Cs2ScI5 (P4/mmm), +1.5% uniaxial strain along [001] | HSE06 hybrid DFT | calculated smallest direct gap 3.131 eV | energy relative to the unstrained cell 0.944 meV/atom | uniaxial stress, positive in tension 0.392 GPa
GaB2As3 (P6_3mc), +1% biaxial strain in the (0001) plane, other dimensions held | HSE06 hybrid DFT | calculated smallest direct gap 0.856 eV
YScOS2 (P4/nmm), on the lattice of LaScOS2 | HSE06 hybrid DFT | calculated smallest direct gap 1.160 eV
K2SiS3 (C2/m) | BLYP | calculated smallest direct gap 2.848 eV